DFT results

Mg₅Ag (P6̄2m) by DFT (r2SCAN) -> formation energy -0.1 eV/atom
SbP₅O₁₄ (Pnma) by DFT (r2SCAN) -> formation energy -2.1 eV/atom
RuIr₂Ga₄ (I4/mmm) by DFT (r2SCAN) -> formation energy -0.4 eV/atom
Sc₃Ag₄Ge₂ (P6̄2m) by DFT (r2SCAN) -> formation energy -0.5 eV/atom
La₂CuAsS₅ (Cmc2₁) by DFT (r2SCAN) -> formation energy -1.4 eV/atom
TiNi₆Cu (P4/mmm) by DFT (r2SCAN) -> formation energy -0.2 eV/atom
PbCdF₄ (P4/mmm) by DFT (r2SCAN) -> formation energy -2.5 eV/atom
MnP₄O₁₁ (P2₁/c) by r²SCAN+U -> formation energy -2.4 eV/atom
SrPt4B (P6/mmm) by DFT (r2SCAN) -> formation energy -0.7 eV/atom
V₂CrGe₆ (C222) by DFT (r2SCAN) -> formation energy 0.0 eV/atom
LaRuCu (Imma) by DFT (r2SCAN) -> formation energy -0.2 eV/atom
ScTiTaO₆ (P4₂nm) by DFT (r2SCAN) -> formation energy -3.4 eV/atom